Computed values

Hf(OEt)4 adsorbed on TiN(111), with a full layer of O in the places of the next N, coverage 0.68 per nm², intact | r2SCAN+rVV10 (remark: an idealized termination; at best metastable, as a reacted form is lower in r2SCAN+rVV10; a bond of the surface opens) | deformation energy of the surface 1.50 eV | E(adsorbate in adsorbed geometry) − E(relaxed free adsorbate) 0.97 eV | ΔE_int of the deformed adsorbate and slab -4.42 eV | change in nonlocal dispersion energy on adsorption -0.79 eV
BF3 adsorbed on Ru(0001) precovered with 1 ML H in fcc hollows, molecular adsorption, coverage 0.99 nm⁻² | r2SCAN+rVV10 | deformation energy of the surface 0.00 eV | E(adsorbate in adsorbed geometry) − E(relaxed free adsorbate) 0.00 eV | ΔE_int of the deformed adsorbate and slab -0.26 eV | change in nonlocal dispersion energy on adsorption -0.18 eV | ΔZPE of adsorption 0.01 eV | highest harmonic vibrational frequency of the adsorbate 1443 1/cm
acetylacetone (enol) adsorbed on fluorinated rutile TiO2(110), with 5.2 terminal F and 5.2 bridging F per nm², molecular adsorption, coverage 0.87 nm⁻² | r2SCAN+rVV10 (remark: the gap nearly closes, so it's sensitive to the cell and method; the surface is metastable, as it has a lower form) | deformation energy of the surface 0.02 eV | E(adsorbate in adsorbed geometry) − E(relaxed free adsorbate) 0.01 eV | ΔE_int of the deformed adsorbate and slab -0.59 eV | change in nonlocal dispersion energy on adsorption -0.37 eV
B2H6 adsorbed on bare Ge(100), with buckled dimers (p(2×2)), coverage 0.78 per nm², intact | r2SCAN+rVV10 (remark: at best metastable, as a reacted form is lower in r2SCAN+rVV10) | deformation energy of the surface 0.02 eV | E(adsorbate in adsorbed geometry) − E(relaxed free adsorbate) 0.03 eV | ΔE_int of the deformed adsorbate and slab -0.43 eV | change in nonlocal dispersion energy on adsorption -0.19 eV
GaMe adsorbed on α-cristobalite SiO2(101) with 4.9 single silanols per nm², molecular adsorption, coverage 0.61 nm⁻² | r2SCAN+rVV10 (remark: at best metastable, as a reacted form is lower in r2SCAN+rVV10) | deformation energy of the surface 0.17 eV | E(adsorbate in adsorbed geometry) − E(relaxed free adsorbate) 0.00 eV | ΔE_int of the deformed adsorbate and slab -0.92 eV | change in nonlocal dispersion energy on adsorption -0.17 eV | ΔZPE of adsorption 0.06 eV | highest harmonic vibrational frequency of the adsorbate 3073 1/cm
RuO4 on hydroxylated α-Al2O3(0001) with 15.3 bridging OH per nm², molecular adsorption, coverage 0.73 nm⁻² | r2SCAN+rVV10 (remark: the gap nearly closes, so it's sensitive to the cell and method) | deformation energy of the surface 0.05 eV | E(adsorbate in adsorbed geometry) − E(relaxed free adsorbate) 0.10 eV | ΔE_int of the deformed adsorbate and slab -0.79 eV | change in nonlocal dispersion energy on adsorption -0.29 eV | ΔZPE of adsorption 0.02 eV | highest harmonic vibrational frequency of the adsorbate 972 1/cm
Al(NMe2)3 adsorbed on bare NiAl(110), molecular adsorption, coverage 1.08 nm⁻² | r2SCAN+rVV10 | deformation energy of the surface 0.47 eV | E(adsorbate in adsorbed geometry) − E(relaxed free adsorbate) 2.41 eV | ΔE_int of the deformed adsorbate and slab -5.62 eV | change in nonlocal dispersion energy on adsorption -0.82 eV
HfCl4 adsorbed on hydroxylated MgO(111), with 13.1 bridging OH per nm², coverage 1.09 per nm², intact | r2SCAN+rVV10 | deformation energy of the surface 1.62 eV | E(adsorbate in adsorbed geometry) − E(relaxed free adsorbate) 3.65 eV | ΔE_int of the deformed adsorbate and slab -7.86 eV | change in nonlocal dispersion energy on adsorption -0.56 eV | ΔZPE of adsorption 0.03 eV | highest harmonic vibrational frequency of the adsorbate 300 1/cm
EtSH adsorbed on fluorinated monoclinic ZrO2(-111), with 18.0 F per nm², coverage 0.75 per nm², intact | r2SCAN+rVV10 (remark: the surface is metastable, as it has a lower form; a bond of the surface opens) | deformation energy of the surface 0.43 eV | E(adsorbate in adsorbed geometry) − E(relaxed free adsorbate) 0.02 eV | ΔE_int of the deformed adsorbate and slab -1.38 eV | change in nonlocal dispersion energy on adsorption -0.31 eV
butanal adsorbed on Si(100)-(2×1), with one Cl on each dimer atom, coverage 0.85 per nm², intact | r2SCAN+rVV10 (remark: at best metastable, as a reacted form is lower in r2SCAN+rVV10) | deformation energy of the surface 0.00 eV | E(adsorbate in adsorbed geometry) − E(relaxed free adsorbate) 0.00 eV | ΔE_int of the deformed adsorbate and slab -0.31 eV | change in nonlocal dispersion energy on adsorption -0.20 eV
butanal adsorbed on amorphous HfO2 with 6.7 OH per nm², coverage 0.84 per nm², intact | r2SCAN+rVV10 (remark: one small patch, and a learned potential made the glass; a bond of the surface opens) | deformation energy of the surface 2.93 eV | E(adsorbate in adsorbed geometry) − E(relaxed free adsorbate) 1.79 eV | ΔE_int of the deformed adsorbate and slab -5.95 eV | change in nonlocal dispersion energy on adsorption -0.38 eV
Si(nPr)(OMe)3 adsorbed on amorphous Si3N4 with 4.3 NH2 and 4.3 NH per nm², coverage 0.43 per nm², intact | r2SCAN+rVV10 (remark: one small patch, and a learned potential made the glass; the surface is metastable, as it has a lower form) | deformation energy of the surface 0.12 eV | E(adsorbate in adsorbed geometry) − E(relaxed free adsorbate) 0.04 eV | ΔE_int of the deformed adsorbate and slab -1.04 eV | change in nonlocal dispersion energy on adsorption -0.53 eV
OH adsorbed on bare CoSi2(111), ending in a Si-Co-Si trilayer, coverage 0.91 per nm², intact | r2SCAN+rVV10 | deformation energy of the surface 0.18 eV | E(adsorbate in adsorbed geometry) − E(relaxed free adsorbate) 0.00 eV | ΔE_int of the deformed adsorbate and slab -4.10 eV | change in nonlocal dispersion energy on adsorption -0.11 eV | ΔZPE of adsorption 0.15 eV | highest harmonic vibrational frequency of the adsorbate 3723 1/cm
InCp adsorbed on bare β-Ga2O3(010), molecular adsorption, coverage 0.73 nm⁻² | r2SCAN+rVV10 (remark: partly dissociated, with a bond stretched by over 18%; the surface is metastable, as it has a lower form) | deformation energy of the surface 1.61 eV | E(adsorbate in adsorbed geometry) − E(relaxed free adsorbate) 2.46 eV | ΔE_int of the deformed adsorbate and slab -6.52 eV | change in nonlocal dispersion energy on adsorption -0.49 eV
N2 on the clean Ta-terminated (0001) surface of θ-TaN, molecular adsorption, coverage 1.12 nm⁻² | r2SCAN+rVV10 (remark: the surface is metastable, as it has a lower form) | deformation energy of the surface 0.32 eV | E(adsorbate in adsorbed geometry) − E(relaxed free adsorbate) 3.29 eV | ΔE_int of the deformed adsorbate and slab -6.74 eV | change in nonlocal dispersion energy on adsorption -0.22 eV | ΔZPE of adsorption 0.04 eV | highest harmonic vibrational frequency of the adsorbate 1011 1/cm
PCl3 on p(2×2)-O/Ir(111), 0.25 ML O in fcc hollows, molecular adsorption, coverage 0.98 nm⁻² | r2SCAN+rVV10 (remark: at best metastable, as a reacted form is lower in r2SCAN+rVV10) | deformation energy of the surface 0.32 eV | E(adsorbate in adsorbed geometry) − E(relaxed free adsorbate) 0.01 eV | ΔE_int of the deformed adsorbate and slab -2.66 eV | change in nonlocal dispersion energy on adsorption -0.57 eV | ΔZPE of adsorption 0.05 eV | highest harmonic vibrational frequency of the adsorbate 528 1/cm
SiI4 adsorbate on a clean NiSi(010) substrate, space group Pnma (No. 62, standard setting), b shortest, molecular adsorption, coverage 0.89 nm⁻² | r2SCAN+rVV10 (remark: partly dissociated, with a bond stretched by over 18%; the thin slab distorts; the surface is metastable, as it has a lower form; at best metastable, as a reacted form is lower in r2SCAN+rVV10) | deformation energy of the surface 0.31 eV | E(adsorbate in adsorbed geometry) − E(relaxed free adsorbate) 3.18 eV | ΔE_int of the deformed adsorbate and slab -6.28 eV | change in nonlocal dispersion energy on adsorption -0.83 eV | ΔZPE of adsorption -0.01 eV | highest harmonic vibrational frequency of the adsorbate 415 1/cm
Mo(NtBu)2(NMe2)2 adsorbed on Si0.5Ge0.5(100)-(2×1), with one H on each dimer atom, molecular adsorption, coverage 0.41 nm⁻² | r2SCAN+rVV10 (remark: one random arrangement of the alloy) | deformation energy of the surface 0.01 eV | E(adsorbate in adsorbed geometry) − E(relaxed free adsorbate) 0.03 eV | ΔE_int of the deformed adsorbate and slab -0.75 eV | change in nonlocal dispersion energy on adsorption -0.58 eV
HBr on NH2/OH/NH-terminated amorphous Si2N2O (1.7/3.4/3.4 groups per nm²), molecular adsorption, coverage 0.85 nm⁻² | r2SCAN+rVV10 (remark: one small patch, and a learned potential made the glass; the surface is metastable, as it has a lower form; at best metastable, as a reacted form is lower in r2SCAN+rVV10) | deformation energy of the surface 0.08 eV | E(adsorbate in adsorbed geometry) − E(relaxed free adsorbate) 0.07 eV | ΔE_int of the deformed adsorbate and slab -0.66 eV | change in nonlocal dispersion energy on adsorption -0.16 eV | ΔZPE of adsorption 0.04 eV | highest harmonic vibrational frequency of the adsorbate 1780 1/cm
AlMe2(OiPr) adsorbed on hydroxylated wurtzite ZnO(10-10), with 3.0 terminal OH, 3.0 bridging OH and 3.0 H2O per nm², coverage 0.75 per nm², intact | r2SCAN+rVV10 | deformation energy of the surface 1.00 eV | E(adsorbate in adsorbed geometry) − E(relaxed free adsorbate) 0.62 eV | ΔE_int of the deformed adsorbate and slab -3.84 eV | change in nonlocal dispersion energy on adsorption -0.51 eV
O2-adsorbed hydroxylated bixbyite Y2O3 (111) surface, 3.1 bridging OH groups/nm², molecular adsorption, coverage 0.52 nm⁻² | r2SCAN+rVV10 (remark: the gap nearly closes, so it's sensitive to the cell and method) | deformation energy of the surface 0.01 eV | E(adsorbate in adsorbed geometry) − E(relaxed free adsorbate) 0.00 eV | ΔE_int of the deformed adsorbate and slab -0.29 eV | change in nonlocal dispersion energy on adsorption -0.14 eV | ΔZPE of adsorption 0.01 eV | highest harmonic vibrational frequency of the adsorbate 1485 1/cm
SiMe3Cl adsorbed on GaN(0001), with NH2 on three in four of the top Ga atoms and NH3 on the rest, coverage 0.95 per nm², intact | r2SCAN+rVV10 (remark: the slab has an unscreened polarization field) | deformation energy of the surface 0.01 eV | E(adsorbate in adsorbed geometry) − E(relaxed free adsorbate) 0.01 eV | ΔE_int of the deformed adsorbate and slab -0.46 eV | change in nonlocal dispersion energy on adsorption -0.27 eV